Simulation summary

Q: What does DFT-PBEsol give for Bi3SbO8 (P-1, triclinic)?
A: The shear modulus (Hill average) is 48.62 GPa, the Young's modulus (Hill average) is 122.5 GPa, the highest zone-centre vibration of the computed cell is 696.3 cm⁻¹, the energy of mixing from BiO2 and SbO2 in the C2/c structure is -93.68 meV/atom, the Poisson's ratio (Hill average) is 0.260 and the longitudinal speed of sound in a polycrystal is 4.097 km/s.

Task: estimate the PET-OMAD-S (machine-learned potential) result for Ti4ZrV3C4 (R3m, rhombohedral).
Answer: shear modulus (Hill average) 55.82 GPa, Young's modulus (Hill average) 149.2 GPa, elastic constant C11 245.8 GPa, elastic constant C12 108.0 GPa, elastic constant C13 94.52 GPa and elastic constant C33 287.8 GPa

Task: estimate the PET-OMAD-S (machine-learned potential) result for ordered Hf0.5Zr0.5Cu (P4mm, tetragonal).
Answer: shear modulus (Hill average) 49.47 GPa, Young's modulus (Hill average) 130.4 GPa, elastic constant C11 156.0 GPa, elastic constant C12 99.06 GPa, elastic constant C13 98.63 GPa and elastic constant C33 175.2 GPa

Q: What does PET-OMAD-S (machine-learned potential) give for ordered W0.75Mo0.25Si2 (P4/mmm, tetragonal)?
A: The shear modulus (Hill average) is 166.1 GPa, the Young's modulus (Hill average) is 394.8 GPa, the elastic constant C11 is 386.6 GPa, the elastic constant C12 is 117.8 GPa, the elastic constant C13 is 98.04 GPa and the elastic constant C33 is 507.1 GPa.

Q: What does PET-OMat-S+D3(BJ) (machine-learned potential) give for BeZn2S3 (R3m, rhombohedral)?
A: The shear modulus (Hill average) is 39.08 GPa, the Young's modulus (Hill average) is 101.0 GPa, the elastic constant C11 is 132.7 GPa, the elastic constant C12 is 57.73 GPa, the elastic constant C13 is 44.84 GPa and the elastic constant C33 is 171.5 GPa.

Q: What does PET-OMat-S+D3(BJ) (machine-learned potential) give for K2HgBrCl3 (Cm, monoclinic)?
A: The shear modulus (Hill average) is 6.34 GPa, the Young's modulus (Hill average) is 16.32 GPa, the highest zone-centre vibration of the computed cell is 232.9 cm⁻¹, the Poisson's ratio (Hill average) is 0.287, the longitudinal speed of sound in a polycrystal is 2.373 km/s and the transverse speed of sound in a polycrystal is 1.297 km/s.

Task: estimate the PET-OMat-S (machine-learned potential) result for CuZn3Te4 (P-43m, cubic).
Answer: shear modulus (Hill average) 14.64 GPa, Young's modulus (Hill average) 39.61 GPa, highest zone-centre vibration of the computed cell 175.3 cm⁻¹, Poisson's ratio (Hill average) 0.353, longitudinal speed of sound in a polycrystal 3.382 km/s and transverse speed of sound in a polycrystal 1.612 km/s

Q: What does SG4 give for AgHg2GaTe4 (I-42m)?
A: The shear modulus (Hill average) is 15.27 GPa, the Young's modulus (Hill average) is 41.15 GPa, the elastic constant C11 is 57.71 GPa, the elastic constant C12 is 38.65 GPa, the elastic constant C13 is 38.86 GPa and the elastic constant C33 is 55.87 GPa.